DFT results

a-HfO2 slab with 6.7 surface OH per nm², reaction [C4H9S]* + HfCp2Me2 → Me* + [C4H9S]Hf(C5H5)2Me (HfCp2Me2 = bis(cyclopentadienyl)dimethylhafnium) at a full inhibitor layer of butanethiol (bound by BuSH + OH* → C4H9S* + H2O; 3.3 per nm²), less one molecule per cell,, cell footprint 1.19 nm², gas pressure set to 10 Pa by transition-state theory on rev-vdW-DF2//r2SCAN+rVV10 (remark: not checked against measurements; an unconfirmed saddle; one patch of a glass that a learned potential made; with estimated vibrations) → log10 of the rate constant of the reaction from the adsorbed state in s⁻¹ (250 °C) -0.7